Computed values

Formula & System & Functional & Remark & Result \\
\hline
F interstitial in 2:1:2 (In:Ga:Zn) amorphous In-Ga-Zn oxide & fluorine incorporated as fluoride, binding zinc at 2.18 Å and two indium atoms at 2.30 and 2.45 Å, defect charge -1 & r2SCAN & a learned potential made the glass & highest harmonic wavenumber of the defect with the host atoms frozen 288 cm⁻¹; q_Bader of that F -0.82 e \\
nitrogen incorporated in place of oxygen in a low-density amorphous InGaZnO4 network (mass density 4.75 g/cm³) & charge -1, as a nitride ion, with N bonded to Ga at 1.89 Å, Ga at 1.91 Å, Zn at 1.99 Å, In at 2.22 Å & r2SCAN & a learned potential made the glass & highest harmonic wavenumber of the defect with the host atoms frozen 700 cm⁻¹; q_Bader of that N -1.60 e \\
F_i in a-In-Zn-O (In:Zn = 1:5) & charge state -1, F⁻ ion bound to Zn (2.06 Å), Zn (2.07 Å) and Zn (2.08 Å) & r2SCAN & a learned potential made the glass & highest harmonic wavenumber of the defect with the host atoms frozen 378 cm⁻¹; q_Bader of that F -0.81 e \\
N-for-O substitution in amorphous In-Zn oxide with 1 In to every 3 Zn & charge -1, as a nitride ion, with N bonded to Zn at 1.93 Å, Zn at 1.94 Å, Zn at 1.95 Å, In at 2.16 Å & r2SCAN & a learned potential made the glass & highest harmonic wavenumber of the defect with the host atoms frozen 625 cm⁻¹; q_Bader of that N -1.49 e \\
F on O's site in amorphous In-Ga oxide (In:Ga = 2:1) & charge +1, as a fluoride ion, with F bonded to In at 2.21 Å, In at 2.21 Å, In at 2.43 Å, In at 2.63 Å & r2SCAN & a learned potential made the glass & highest harmonic wavenumber of the defect with the host atoms frozen 370 cm⁻¹; q_Bader of that F -0.81 e \\
a-In2O3 with interstitial F & charge state -1, fluoride ion, F–In bond lengths 2.20 and 2.31 Å & r2SCAN & a learned potential made the glass & highest harmonic wavenumber of the defect with the host atoms frozen 351 cm⁻¹; q_Bader of that F -0.81 e \\
F on O's site in amorphous In-Ga-Zn oxide (In:Ga:Zn = 1:2:1) & charge -1, as a fluoride ion, with two electrons trapped near it, with F bonded to Ga at 1.87 Å, In at 2.39 Å & r2SCAN & a learned potential made the glass; in a larger cell the conduction band may take its electrons & highest harmonic wavenumber of the defect with the host atoms frozen 432 cm⁻¹; q_Bader of that F -0.80 e \\
F_i in a-In-Zn-O (In:Zn = 1:1) & charge -1, as a fluoride ion, with F bonded to In at 2.10 Å, Zn at 2.44 Å, In at 2.45 Å & r2SCAN & a learned potential made the glass & highest harmonic wavenumber of the defect with the host atoms frozen 404 cm⁻¹; q_Bader of that F -0.80 e \\